DFT results

When TlTaOI4 in C2 is calculated with r²SCAN+rVV10, the low-frequency dielectric constant is 19.1.
We ran r²SCAN on Cd5Se4I2 in P-4m2 and found that its electron DOS mass is 0.17 m0, its smallest principal value of the conduction-band effective mass tensor is 0.16 m0, its largest principal value of the conduction-band effective mass tensor is 0.22 m0, its vertical energy gap from the conduction band edge to the next band up is 1.30 eV, its valence-band DOS effective mass is 2.29 m0 and its effective hole mass mh* along the direction of smallest mass is 1.06 m0.
We ran r²SCAN on Zr5Sb3 in P63/mcm and found that its formation energy is -0.77 eV atom⁻¹.
We ran PBEsol, with HSE06's band energies on Pb2TeI2 in P3m1 (carriers: electrons) and found that its acoustic phonon contribution to electron resistivity (to the nearest 5%) is 0.0 % and its DOS effective mass m*d of electrons with HSE06 band energies is 0.32 m0.
When CsPt2Se3 in R-3m (no spin) is calculated with r²SCAN+rVV10, the average volume per atom is 27.9 Å^3/atom.
When KIn2S3 in P-3m1 is calculated with r²SCAN+rVV10, for the best-conducting or the mean polarisation, the threshold energy for interband transitions to give ε″ = 1 (most conductive or averaged polarisation) is 1.31 eV and the lowest plasmon energy (best-conducting or mean polarization) is 1.64 eV.
When magnesium chromate (MgCrO4) in Cmcm is calculated with r²SCAN, the electron Fröhlich coupling constant α is 3.90, the binding energy of the large electron polaron is 284.3 meV, the hole Fröhlich coupling constant α is 3.38, the Fröhlich polaron binding energy for holes is 241.8 meV, the average energy of the polar LO modes is 69 meV and the electronic dielectric constant used for the polaron calculation is 3.49.
We ran r²SCAN+D4 on SbI2 in P4/nbm and found that its mass per unit volume is 5.07 g/cm3 and its formation energy ΔEcp relative to the most competing phases is 138 meV/atom.
We ran Boltzmann equation in PBEsol on K2CuP in Cmcm (temperature: 300) and found that its average lattice thermal conductivity at 300 K (PBEsol) is 1.66 W/mK.
When SbSeS in P3m1 is calculated with linear response in PBEsol, the electron-phonon coupling constant λ is 1.28.
When PtP2H2 in Pbca is calculated with r²SCAN+rVV10, the lowest zone-center optical phonon frequency is 34 cm-1 and the maximum zone-center phonon frequency with LO-TO splitting is 1988 cm-1.
We ran r²SCAN on cesium auride (CsAu) in P6_3/mmc and found that its mass per unit volume is 6.78 g/cm3, its formation energy ΔEcp relative to the most competing phases is 8 meV/atom, its atomization energy per atom is 2.41 eV atom⁻¹ and its D(EF) is 0.33 per eV per atom. Experimentally, CsAu (CsCl type, Pm-3m) has a density of 7.065 g/cm³.